With transition-state theory on rev-vdW-DF2//r2SCAN+rVV10, we obtain for the reaction [C2H3O2]* + Hf(OiPr)4 → OiPr* + [C2H3O2]Hf(OiPr)3 (Hf(OiPr)4 = tetraisopropoxohafnium) at a full inhibitor layer of acetic acid (bound by AcOH + OH* → C2H3O2* + H2O; 3.4 per nm²), less one molecule per cell, on amorphous SiO2 with 4.1 OH per 100 Å² of surface (10 Pa gas pressure, 1.45 nm² cell) (remark: not checked against measurements; an unconfirmed saddle; one patch of a glass that a learned potential made; the slab has a lower form; with estimated vibrations) a log10(r_net / s⁻¹) per site at 150 °C, competing reactions neglected of 1.3, a log10(r_net / s⁻¹) per site at 250 °C, competing reactions neglected of 0.1 and a log10(r_net / s⁻¹) per site at 350 °C, competing reactions neglected of -0.8.